crystal  space group  system  functional  remark  formation energy per atom [eV/atom]  experiment
Ni₄SiGe₃  Pm, monoclinic  -  PBE  -  -0.35  -
zinc-blende NbN  F-43m  -  r²SCAN  doubtful: it includes the strain energy of another functional's geometry  -0.91  NbN (phase not stated): formation enthalpy = -235.1 kJ/mol (298 K)
Sn₆PAs₃  R3̄m, rhombohedral  -  r²SCAN+D3(BJ)  -  0.29  -
SnMoSe₄  P2/m, monoclinic  -  LDA  -  -0.31  -
Mg₅ZnO₆  P3̄m1, trigonal  -  SevenNet-0 (machine-learned potential)  -  -2.50  -
GeO (germanous oxide)  Cmce, orthorhombic  -  SevenNet-0 (machine-learned potential)  doubtful: it includes the strain energy of another functional's geometry  -1.09  GeO (phase not stated): formation enthalpy = -261.9 kJ/mol, or -1.357 eV/atom (298 K)
InAlN₂  P3m1, trigonal  -  revPBE  doubtful: it includes the strain energy of another functional's geometry  -0.39  -
Ca₄ScNbSe₈  C2/m, monoclinic  -  PBE  -  -1.42  -
InSbSTe₂  -  isolated sheet  PET-OMat-S (machine-learned potential)  -  -0.19  -
HfSi3CGe3  Pmm2  -  r²SCAN  doubtful: it includes the strain energy of another functional's geometry  0.07  -
SrGeTeO₆  P312, trigonal  -  SevenNet-0 (machine-learned potential)  -  -1.86  -
K₂MnFeF₈  P2₁/c, monoclinic  -  PBE+U  -  -2.91  -
Sr₆Mn₂Mo₃O₁₈  P1, triclinic  -  PBE+U  -  -2.68  -
W2MoReS8  P3m1  -  PBE+D3(BJ)  -  -0.83  -
Ba2SnTiO6  Pmm2  -  SevenNet-l3i5+D3(BJ) (machine-learned potential)  -  -2.75  -
ZrWAg₂S₄  P3m1, trigonal  -  vdW-DF  -  -0.80  -